compound	space group	theory	result
Mn3MoNbP5	Pmn21	r2SCAN+rVV10	ΔE_f -0.7 eV/atom
GaPdF7	P-1	r2SCAN+rVV10	atomic volume 12 Å^3/atom
AlInO3	P63/mmc	r2SCAN+rVV10	atomic volume 11 Å^3/atom
BeNa2O2	Ibam	HSE06 hybrid DFT	calculated energy gap 5.5 eV
211 MAX phase AlCr2C	-	GGA-PBEsol	logarithmically averaged phonon energy ħω_log 35.8 meV; product λ⟨ω²⟩ of EPC constant and mean square phonon frequency 416 meV²
ZrGa2AgO6	P2/m	r2SCAN meta-GGA	max. atomic moment 0.38 μ_B; μ_0M 0.00 T; min(E_non-FM) − E_FM -47 meV per magnetic atom
Sn3Ge5	P-1	r2SCAN meta-GGA	atomic volume 27 Å^3/atom
Ni2FeTb3C3	Cccm	r2SCAN meta-GGA	ΔE_f -0.4 eV/atom